V2Mo2Ge3Si5 in Amm2, Ti substituting for V (next to 3 Ge and 7 Si), 1 in 6
functional: DFT-r2SCAN
DOS near E_F (about ±0.4 eV): 0.335 states/eV per atom

Ta2WN3 in P3, neutral N vacancy, 36-atom cell
functional: DFT-r2SCAN
DOS near E_F (about ±0.4 eV): 0.320 states/eV per atom

rhombohedral HfW2C2 in R-3m, neutral tungsten-on-hafnium antisite, 35-atom cell
functional: r2SCAN-L
DOS near E_F (about ±0.4 eV): 0.438 states/eV per atom

monoclinic Y2Fe2CSi2 in C2/m
functional: DFT-PBEsol
DOS near E_F (about ±0.4 eV): 0.483 states/eV per atom
G_H: 87.21 GPa
Young's modulus (Voigt–Reuss–Hill average): 216.3 GPa
polycrystalline Poisson's ratio ν (Hill average): 0.240
longitudinal sound velocity v_l (polycrystalline): 6.700 km/s
v_t (polycrystal): 3.918 km/s